First-principles data

crystal	symmetry	system	theory	remark	result
4-atom Co cluster on clean Si(100), p(2×2) asymmetric-dimer reconstruction	-	most stable configuration found, no reaction with the surface	r2SCAN+rVV10	this method missed its lab check; an atom lies within the surface; rests on an intact structure that is metastable against reacting with the surface; its magnetic state differs between methods; the flat form isn't level	E_frag (2 + 2 atoms, fragments adsorbed) 2.00 eV
H-passivated diamond(111) surface, with every outermost C atom capped by one H	-	ordered monolayer of the alkyne C20H38 (C-H* + R-C≡CH → C-CH=CHR*, R = octadecyl), 2-molecule cell, 5.21 molecules/nm²	rev-vdW-DF2	-	tail gauche bond count 0 per cell; number of adsorbate–surface bonds averaged over the molecules 1 per molecule; mean bond length from the molecule's C to the surface's C 1.53 Å
*Ru(CO)5 decomposition to *Ru(CO)4 + *CO over the Al-terminated (100) facet of RuAl already covered by 22.3 Ru adatoms per nm²	-	simulation cell of 1.61 nm² in the surface plane	harmonic transition-state theory on optB88-vdW//rev-vdW-DF2	the same calculation in rev-vdW-DF2 missed its lab check on clean surfaces' barriers; the program warned about an electronic state; an adsorbed state may be short-lived; it may split as it lands; the search may have missed a lower arrangement of the layer; no saddle was found on the path; may be too fast, as any rise to the separated fragments isn't counted	log10(kf/s⁻¹) at 200 °C 11.5; log10(kf/s⁻¹) at 300 °C 11.8; log10(kf/s⁻¹) at 400 °C 12.0
zinc-blende GaP	F-43m	hydrogen at an interstitial site (H_i), N↑ − N↓ equivalent to 1 μB at q = 0 and 0 μB at q = -1, higher-lying local minimum at q = 0	DD-r2SCAN	one charge is never the lowest (negative U); from an extrapolated curve; such barriers missed their lab check, and real ones can be far lower	classical activation energy for hole capture at charge -1, from the CC diagram 0.11 eV
bare TiN(100)	-	etch step XeF2(g) → 2 F (each on 1 Ti) + Xe (near the surface, with no covalent bond to it) (XeF2 breaking its Xe-F bond), 1.16 nm² cell	r2SCAN+rVV10	not checked against measurements; no saddle was found	activation energy from the initial state 0.00 eV
Au-Al compound AuAl2	Fm-3m	migration of the phosphorus interstitial, stable configuration: substitutional P on the Au sublattice plus the ejected Au atom	RPBE + harmonic transition-state theory on rescaled r2SCAN geometries and vibrations	not checked against measurements; the lowest interstitial has a host atom off its site, which may take a high barrier to reach; in the undisturbed crystal it would dissolve less, bind to vacancies more strongly and perhaps move faster; most of the impurity would be trapped at vacancies, so a measured diffusivity would be lower; reaching this path from the most stable site may cost more	log10 diffusivity (m²/s, T = 100 °C) -17.7; log10 diffusivity (m²/s, T = 400 °C) -12.7; log10 diffusivity (m²/s, T = 800 °C) -10.4; activation energy for diffusion from the Arrhenius slope at 400 °C 0.83 eV; log₁₀[D₀/(m² s⁻¹)] at 400 °C -6.5
monoclinic Ga2O3	-	pair made of indium at the gallium position and lithium at the gallium position (In_Ga–Li_Ga), charge -1, spin 1/2, on the Ga site with 4 O at a mean 1.84 Å and the Ga site with 6 O at a mean 2.00 Å, about C1 symmetry, nucleus: O with 3 Ga at 1.85 to 1.95 Å, 2.76 Å from the atom with the most spin	r2SCAN on HSE06 geometries	in a test radical the isotropic part was over 25% off the all-electron value	a_iso(¹⁷O) -1.34 MHz; anisotropic ¹⁷O hyperfine coupling constant b (A∥ = a + 2b) -3.51 MHz
Zn-Zr co-doped h-BN-like GaN (8.33% Zn, 8.33% Zr of cation sites), constrained to be planar	-	0% biaxial strain relative to the wurtzite phase's (0001) plane, one Ga40Zn4Zr4N48 SQS cell	r2SCAN+rVV10	not checked against measurements	relative energy (wurtzite film = 0) 446.3 meV per formula unit
w-AlN	-	yttrium at the aluminum position (Y_Al), charge +1, spin 1/2, about Cs symmetry, nucleus: Al with 4 N at 1.87 to 1.90 Å, 4.53 Å from the atom with the most spin, mean of 2 alike	r2SCAN on HSE06 geometries	-	quadrupole coupling constant CQ(²⁷Al) -2.60 MHz; net spin within the atom's Voronoi cell 0.005 electrons
in-plane O diffusion at the Ir(111)/TiN(111) coincidence interface (Ti-terminated TiN)	-	surface cell ratio 16:13, misorientation 13.9°, ε1 = 0.8% and ε2 = 0.8% in TiN	GGA-PBEsol	the same calculation in r2SCAN missed its lab check; an idealized interface	relative energy of interstitial O, referenced to the most stable O state there 0.00 eV
unpassivated (0001) face of hexagonal La2O3	-	ordered monolayer of the sulfonic acid C12H26O3S (R-SO3H → RSO3* + H*, R = dodecyl, H* on a surface anion), 2-molecule cell, 2.99 molecules/nm²	rev-vdW-DF2	this kind of calculation missed its lab check; includes a rearrangement of the surface	molecular layer thickness, taken as the vertical distance from the uncoated surface's top atom to the layer's top atom, H not counted 10.7 Å
hydroxylated MgO(111) (13.1 bridging OH/nm²) after OH → Br exchange at 3.3 sites per nm²	-	reaction OH(surface) + 1/2 Br2(g) → Br(surface) + 1/2 O2(g) + 1/2 H2(g), lateral cell area of 0.92 nm²	rev-vdW-DF2//r2SCAN+rVV10	not checked against measurements	mean energy change of the reaction on going from zero to this coverage 1.92 eV
Mo(110) with 0.5 ML O in threefold hollows, (2×1)	-	one impact of a neutral 25 eV Xe atom, normal incidence at 0 K, aimed 0.1 Å off the highest Mo, the path missing an O 1.1 Å above the top by 1.77 Å and a second O 1.1 Å above the top by 1.78 Å	r2SCAN molecular dynamics	one trajectory, not a mean	final kinetic energy of the remaining atoms after 678 fs 5.04 eV; potential energy change at the end of the simulation (678 fs) 5.87 eV; heat carried away to the surrounding material via damping during the entire 678 fs simulation 12.61 eV
a 3-atom Ni cluster on monolayer MoTe2	-	lowest heaped or upright form	r2SCAN+rVV10	an atom lies within the surface	shortest Ni-Ni distance in the cluster 2.23 Å; shortest distance to a surface Te atom 2.34 Å; cluster charge by Bader (QTAIM) partitioning -0.62 e; net Hirshfeld spin moment of the cluster 0.0 μB; adhesion energy relative to the free cluster frozen in its supported geometry (positive = bound) 6.47 eV
cleavage of the Mo–O bond by H3PO4 in water for the MoO2(OH)-OMoO2OH cluster model of MoO3	-	pathway with the entering group first bound to the metal, at 1 M etchant with 3 more explicit waters	B3LYP-D4/C-PCM	this method missed its lab check; the metal has fewer neighbors than in many solids, so may react far more easily than its film; the metal may hold too few waters; ωB97M-V's barriers on metals are below measured ones; forms with a further bridge, which can be much lower, were left out	Gibbs free energy rise ΔG (25 °C, between the two barrier-defining points of ωB97M-V) 41.0 kJ/mol
(001) SnF4 surface	-	ligand transfer F* + Sn(acac)2 → acac* + SnF(acac), which hands acac to a top Sn atom (originally bonded to 6 F), lateral cell area of 1.65 nm²	ωB97M-V//r2SCAN+rVV10	not checked against measurements	overall reaction energy, separated reactants to separated products -0.83 eV; ΔE from separated reactants to adsorbed products, prior to desorption -1.79 eV; energy change on desorption of the gaseous product 0.96 eV